Computed values

- hexagonal CuInS<sub>2</sub> [P6<sub>3</sub>/mmc], Zn<sub>In</sub>, substitution level 1/8: PBE+D3 (remark: doubtful: it includes the strain energy of another functional's geometry) substitution energy 0.82 eV
- hexagonal ScHf<sub>3</sub>(10-10) surface [P6<sub>3</sub>/mmc], t<sub>film</sub> = 11.1 Å: MACE-MPA-0 (machine-learned potential) surface energy 1.50 J/m2
- cubic Li<sub>2</sub>AgGe(1 1 0) surface [Fm-3m], t<sub>film</sub> = 4.4 Å: DFT-PBEsol work function 3.31 eV
- monoclinic In<sub>2</sub>Al<sub>2</sub>S<sub>5</sub>O(1 0 0) surface [C2], t<sub>film</sub> = 4.5 Å: DFT-PBEsol theoretical smallest direct gap 1.038 eV
- HgPb2Sn [Cm], (010) surface, 5.1 Å film: DFT-r2SCAN (remark: doubtful: it includes the strain energy of another functional's geometry) surface energy 0.26 J/m2
- YSc3Pt4Bi4 [P-43m]: DFT-PBEsol formation energy -0.98 eV/atom
- beta-TeO<sub>3</sub>, Cl<sub>O</sub>, substitution level 1/24: DFT-PBE lattice constant a 5.122 Å, lattice constant c 13.46 Å, mean distance from the doped site to its 2 nearest neighbours 2.401 Å, change in volume per atom 5.254 %
- cubic K<sub>2</sub>PtBr<sub>6</sub>(1 1 1) surface, t<sub>film</sub> = 18.3 Å: HSE06@PBE electron affinity 4.82 eV
- WS<sub>2</sub>, neutral S<sub>W</sub> in a sheet, supercell size: 36 atoms, chemical potential limit: W-rich: PET-MAD-S 1.6 (machine-learned potential) formation energy 7.24 eV
- half-Heusler LuNiSb [F-43m], (110) surface, 4.4 Å film: DFT-PBEsol mean distance to the nearest neighbour 2.510 Å, distance between the film's outermost nuclei 2.292 Å, shortest distance between two atoms 2.450 Å
- tetragonal Ga<sub>2</sub>AlP<sub>2</sub>As(1 0 0) surface [I-4m2], t<sub>film</sub> = 3.9 Å: HSE06@PBE ionization potential 5.89 eV
- rhombohedral Sc<sub>2</sub>GaAlO<sub>6</sub> [R3], neutral V<sub>Al</sub>, 40-site supercell, all Δμ = 0 relative to the elemental phases: SevenNet-l3i5 (machine-learned potential) formation energy 10.69 eV
- orthorhombic ordered Ta<sub>0.2</sub>Nb<sub>0.8</sub>N [Amm2], C<sub>N</sub> (site 3 of 5), 10% C-doped: DFT-r2SCAN lattice constant a 2.873 Å, lattice constant b 2.959 Å, lattice constant c 25.65 Å, mean distance from the doped site to its 6 nearest neighbours 2.231 Å, change in volume per atom 0.465 %
- tetragonal TiWTaC<sub>3</sub> [I4mm], vanadium at the tantalum position, substitution level 1/5: PBE+rVV10L density of states within about 0.4 eV of the Fermi level 0.350 states/eV per atom
- cubic ordered Sc<sub>0.75</sub>In<sub>0.25</sub>N [Pm-3m]: DFT-r2SCAN bulk modulus 205 GPa
- InGaSe2 [R3m], sheet, 1 layer: DFT (LDA) theoretical smallest direct gap 1.467 eV